We ran harmonic transition-state theory on RPBE//rev-vdW-DF2 on the reaction Rh(acac)(CO)2* + O* → Rh(acac)(CO)* + CO2* on Rh(111) (acac: acetylacetonate) (remark: the saddle is only one stage's, and another may be higher; DFT didn't follow the whole path) and found that its log10 of the forward rate constant in s⁻¹ (200 °C, per site at unit coverages) is -1.0, its log10 of the forward rate constant in s⁻¹ (300 °C, per site at unit coverages) is 1.5, its log10 of the forward rate constant in s⁻¹ (400 °C, per site at unit coverages) is 3.2 and its log10 of the backward rate constant in s⁻¹ (300 °C, per site at unit coverages) is 1.1. When Pt at an interstitial site (Ptᵢ) in sapphire (Al₂O₃) (charge 0, atom: Al with 3 O at 1.73 to 1.83 Å and 1 Pt at 2.20 Å, 2.2 Å from the defect) is calculated with PBEsol ΔSCF on r2SCAN geometries (remark: such values missed their lab check, which had only other elements), the core-level Al 2p binding-energy shift (relative to the perfect crystal) is -0.52 eV. When the aqueous cleavage of the Si-N bond of Si(NH2)F2-NH2 (a cluster model of silicon nitride) by H3PO4 (3 further explicit waters, etchant at 1 mol/L, associative path) is calculated with ωB97M-V/SMD//B3LYP-D4 (remark: this method missed its lab check; ωB97M-V's Si-N barriers are far below those from measured etch rates), the Gibbs energy barrier at 25 °C (largest rise from the reactants or any minimum reached first) is 54.6 kJ/mol and the log10 of the Eyring rate per bond in s⁻¹ (25 °C, 1 mol/L of etchant) is 3.2. We ran a collision-limit estimate on CCSD(T)//PBE0-D3(BJ) on the gas-phase reaction Ir(MeCp)(C4H6) → Ir(MeCp) + butadiene (C4H6: butadiene) (remark: not checked against measurements) and found that its log10 of an upper bound on the high-pressure rate constant in s⁻¹ (200 °C) is -30.0, its log10 of an upper bound on the high-pressure rate constant in s⁻¹ (300 °C) is -21.1 and its log10 of an upper bound on the high-pressure rate constant in s⁻¹ (400 °C) is -14.8. When a Zn atom (with a share of the trapped electrons; neighbours O at 1.96, 2.05 and 2.07 Å; nearest metal In at 2.67 Å; 2.99 Å from the defect) at interstitial H (charge -1; as a hydroxyl; nearest metals Ga at 2.4 Å, Zn at 2.6 Å, In at 2.9 Å, Zn at 3.0 Å and Zn at 3.0 Å) in amorphous In-Ga-Zn oxide (In:Ga:Zn = 1:3:2) is calculated with HSE06 on r2SCAN geometries (remark: such values missed their lab check; a learned potential made the glass; metals trap two of the electrons, and in HSE06 such forms are almost never as stable as charge +1; includes a lasting rearrangement of the glass), the quadrupole coupling C_Q of ⁶⁷Zn is -17.9 MHz and the field-gradient asymmetry η is 0.62. We ran G₀W₀@r2SCAN + r2SCAN+rVV10 relaxation energies on N at an interstitial site (Nᵢ) in AlSb (remark: a lower state may be missing; spin-orbit coupling matters here, and is left out; not converged with the cell's size; not checked against measurements) and found that its transition level above valence band (+1/0) is 0.20 eV and its transition level above valence band (0/-1) is 0.81 eV. We ran PBEsol on polar o-Hf₀.₅Zr₀.₅O₂ with 6.25% of the cations replaced by Al and 1.56% of the O sites left vacant as compensation (mechanically free, single Hf₁₅Zr₁₅Al₂O₆₃ SQS, monodomain, long axis as 1, polarization as 3, sign of P taken from the fluorite reference) (remark: not checked against measurements) and found that its elastic constant C11 is 315 GPa, its elastic constant C22 is 374 GPa, its elastic constant C33 is 380 GPa, its elastic constant C23 is 128 GPa, its elastic constant C13 is 97 GPa and its elastic constant C12 is 126 GPa. We ran harmonic transition-state theory on rev-vdW-DF2 on the reaction CHCCHC* + O* → CCHCC* + OH* on Co(0001) (remark: this method missed its lab check on barriers) and found that its log10 of the forward rate constant in s⁻¹ (200 °C, per site at unit coverages) is -2.1, its log10 of the forward rate constant in s⁻¹ (300 °C, per site at unit coverages) is 0.6, its log10 of the forward rate constant in s⁻¹ (400 °C, per site at unit coverages) is 2.5 and its log10 of the backward rate constant in s⁻¹ (300 °C, per site at unit coverages) is 6.1.